formula & system & functional & remark & surface energy (mean of both faces) [J/m²] & energy measured from that of the bulk P21/c monoclinic structure [meV per cation] & parent bulk phase energy with the monoclinic (P21/c) bulk set to zero [meV per cation] & vacuum-level difference ΔE_vac between the two sides (absolute value) [eV] \\
\hline
slab model of the tetragonal Hf0.5Zr0.5O2 (001) surface (P42/nmc, free-standing, 8 cation layers) & pristine surface, alternating planes of hafnium and zirconium, indexed using lattice parameters 3.6, 3.6 and 5.2 Å & PBEsol on r2SCAN+rVV10 geometries & not checked against measurements & 1.40 & 386.1 & 106.7 & 0.00 \\